First-principles data

According to HSE06-D3(BJ)//r2SCAN+rVV10, the etch step (*O)Si(OH)3 + H2O(g) → *OH + Si(OH)4(g) (H2O breaking the last Si-O back bond, with a neighbouring group of the surface as the proton's relay; once the site has reacted with 2 H2O) on α-cristobalite SiO2(101) with 4.9 single silanols per nm² (1.63 nm² cell) (remark: not checked against measurements) has an E_ads = E(surface + reactant) − E(surface) − E(reactant) of -0.71 eV, a relative energy of the separated products (separated reactants = 0) of 0.83 eV, an energy of the separated products relative to the separated reactants for the best site found of 0.70 eV, an E(adsorbed products) − E(separated reactants) of -0.38 eV and a desorption energy of the gas-phase product of 1.21 eV.

At the PBEsol ΔSCF on r2SCAN+rVV10 geometries level, a surface Si atom (bonded to 3 Co, and to N and Si of the adsorbate; 0.2 Å above the adsorbate-free surface's top heavy atom) beside reacted SiH3(NiPr2) (split into C6H16NSi (on Co and Si) and H (on Co and Si)) on bare CoSi2(111), ending in a Si-Co-Si trilayer (coverage 0.91 per nm²) (remark: its lab check passed, but had no case like this; other products may be lower) shows a Si 2p3/2 BE (vs. EF, one-point calibration to experiment) of 99.58 eV and a silicon 2p3/2 core-electron binding energy shift (ΔCEBE) from the same level in the substrate of 0.00 eV.

According to r2SCAN, Re_Ag at the unstable stacking fault along the 1/6[11-2] slip path on (111) in cubic silver (Ag) (No. 225) (remark: not checked against measurements) has an E_seg at the site nearest the fault plane, negative for binding of 0.072 eV, a ΔE_seg (most favorable site near the fault, negative = segregation favored) of 0.003 eV and a change in fault energy per 1% of sites, estimated for a dilute random solid solution of 3.6 mJ/m².

At the r2SCAN level, a Zn interstitial in fluorite ceria shows a shortest Zn–O separation, defect charge +1 of 2.12 Å.

According to r2SCAN+rVV10, MoCl5 adsorbed on a full inhibitor layer of butylphosphonic acid (bound by BuPO3H2 → PC4H10O3* + ½ H2; 5.4 per nm²) on bare (111) face of copper (lateral cell area: 1.48 nm²) (remark: the adsorbed precursor is ionized, so this holds only at about one per cell) has a smallest separation between an Cl atom of the molecule and an H atom of an inhibitor of 2.63 Å, a height of the precursor Mo atom above the topmost heavy atom of the undisturbed layer of 2.6 Å and a net Bader charge of the adsorbed molecule of -0.48 e.

At the rev-vdW-DF2 on r2SCAN+rVV10 geometries level, the reaction Si-N + H2O → Si-OH + H-N of one molecule with one Si-N bond in silicon-rich hydrogenated amorphous silicon nitride (SiN:H) with 13% H (modelled as Si52N56H16) (at one 1.73 Å bond picked as typical, with the attacked Si bonded to 1 H, 2 N and 1 Si, and the leaving N to 3 Si at angles of 108° and 127° to the bond) (remark: barely checked against measurements; the glass is a bond-switching model; other bonds change too; probably about 0.2 eV too low, to judge by coupled cluster on molecules; includes the molecule's move from another atom, where it may react more easily; the attacked bond doesn't fully break) shows a ΔE‡ relative to the molecule's lowest minimum beside the bond of 1.86 eV.

According to r2SCAN, a C-on-Si antisite paired with an O interstitial in 4H-silicon carbide (4H polytype, charge 0, C1 symmetry, local vibrational mode: the highest of 6, an asymmetric C-O-Si stretch) has a change in harmonic vibrational frequency upon ¹⁸O labeling of the ¹⁶O atom of the defect of -40.4 cm-1 and a Δν_harm (¹²C→¹³C, one C at 1.41 Å from defect O) of -15.6 cm-1.

At the r2SCAN with HSE06 band edges + a polaron self-interaction correction level, a K interstitial in ferroelectric orthorhombic hafnium oxide (remark: the carriers may be the host's own; a lower state may be missing; such peaks were too low in GaN) shows a free-to-bound emission peak (radiative hole capture, initial q = 0) of 3.44 eV.

At the HSE06 on r2SCAN geometries level, an O atom (bonded to 2 In and 2 Zn; 3.07 Å from the defect) at an O vacancy holding two H (charge +2; as one H on metal and a hydroxyl; the missing O was bonded to 2 Ga and 1 Zn; nearest metals Ga at 1.8 Å, Zn at 1.9 Å, Ga at 2.0 Å, Ga at 3.2 Å and Ga at 3.4 Å) in amorphous In-Ga-Zn oxide (In:Ga:Zn = 1:1:4) (remark: such values missed their lab check; a learned potential made the glass) shows an oxygen-17 quadrupolar coupling C_Q of 3.12 MHz.

At the r2SCAN on r2SCAN+rVV10 geometries level, a C atom (in C2H6Al; bonded to 3 H and Al) of reacted AlMe3 (split into C2H6Al (on Al and O) and CH3 (on Al)) on bare, unpassivated amorphous Al2O3 (0.90 nm⁻² coverage) (remark: one small patch, and a learned potential made the glass; other products may be lower) shows a net Bader charge of the carbon atom in the ground state of -0.72 e, a C Bader charge (core-hole state, incl. hole charge) of -1.39 e and an adsorbate Bader electron gain in the core-hole state (overstates charge transfer) of 0.12.

At the RPBE//rev-vdW-DF2 level, the formation of MoBr* and N* from MoNBr* on the Mo/N-terminated β-Mo2N(001) slab (remark: this method puts whole depositions too far uphill) shows a surface reaction energy ΔE, each adsorbate in its own cell of 0.47 eV.

According to PBE0-D3(BJ) on r2SCAN+rVV10 geometries, one CH4 molecule in a-SiCN:H (21 at.% H, Si46N32C26H28) (one cell's permeation bottleneck, inside a 11 Si/5 C/6 N ring, center 1.82 Å from the nearest original glass atom position, tightest contact 1.73 Å from H to H) (remark: not checked against measurements; the glass is a bond-switching model; for the intact gas, which may also react with the glass; counted from a lower form of the glass) has a migration energy Em (deepest site to the peak of the lowest-barrier path across the glass) of 1.21 eV.